Within transition-state theory on r²SCAN+rVV10, tetraisopropoxohafnium adsorbed on a full inhibitor layer of acetylacetone (enol) (bound by Hacac → C5H7O2* + ½ H2; 2.7 per nm²), less one molecule per cell, on bare W(110) (1.48 nm² cell) (remark: not checked against measurements; with estimated vibrations) is found to have an Arrhenius E_des for intact molecular desorption at 250 °C of 1.43 eV, a log10 of the attempt frequency for molecular desorption in s⁻¹ at 250 °C of 22.6, a log10 of the molecular desorption rate constant in s⁻¹ at 150 °C of 5.6, a log10 of the molecular desorption rate constant in s⁻¹ at 250 °C of 8.9 and a log10 of the molecular desorption rate constant in s⁻¹ at 350 °C of 11.1. Within transition-state theory on HSE06-D3(BJ)//r²SCAN+rVV10, AlCl3 adsorbed on a full inhibitor layer of (dimethylamino)trimethylsilane (bound by SiMe3(NMe2) + H* → SiC3H9* + C2H7N; 0.7 per nm²) on methylated amorphous SiO2 (a model of SiOCH), with 2.8 Si-CH3 and 1.4 OH per nm² (1.45 nm² cell) (remark: not checked against measurements; one patch of a glass that a learned potential made; the slab may have a lower form; with estimated vibrations) is found to have an Arrhenius E_des for intact molecular desorption at 250 °C of 1.18 eV, a log10 of the molecular desorption rate constant in s⁻¹ at 150 °C of 3.9, a log10 of the molecular desorption rate constant in s⁻¹ at 250 °C of 6.6 and a log10 of the molecular desorption rate constant in s⁻¹ at 350 °C of 8.4. Tetrakis(ethylmethylamido)hafnium adsorbed on a full inhibitor layer of butanal (bound by butanal → C4H8O*; 0.9 per nm²) on a-Si₃N₄ slab terminated by NH₂ (4.3 nm⁻²) and NH (4.3 nm⁻²) (surface cell area 1.16 nm²) was studied in transition-state theory on optB88-vdW//r²SCAN+rVV10 (remark: not checked against measurements; crowded by its periodic images; one patch of a glass that a learned potential made; the slab has a lower form; with estimated vibrations), where its Arrhenius E_des for intact molecular desorption at 250 °C equals 1.56 eV, its log10 of the molecular desorption rate constant in s⁻¹ at 150 °C equals 1.8, its log10 of the molecular desorption rate constant in s⁻¹ at 250 °C equals 5.4 and its log10 of the molecular desorption rate constant in s⁻¹ at 350 °C equals 7.8. H2 adsorbed on a full inhibitor layer of (dimethylamino)trimethylsilane (bound by SiMe3(NMe2) + H* → SiC3H9* + C2H7N; 2.7 per nm²) on amorphous Al₂O₃ with 7.2 OH/nm² (surface cell area 1.11 nm²) was studied in transition-state theory on HSE06-D3(BJ)//r²SCAN+rVV10 (remark: r2SCAN+rVV10 missed its lab check on layers' densities and losses; one patch of a glass that a learned potential made; the slab has a lower form), where its Arrhenius E_des for intact molecular desorption at 250 °C equals 0.05 eV, its log10 of the molecular desorption rate constant in s⁻¹ at 150 °C equals 12.0, its log10 of the molecular desorption rate constant in s⁻¹ at 250 °C equals 12.1, its log10 of the molecular desorption rate constant in s⁻¹ at 350 °C equals 12.2 and its log10 of the molecular desorption rate constant in s⁻¹ at 450 °C equals 12.2.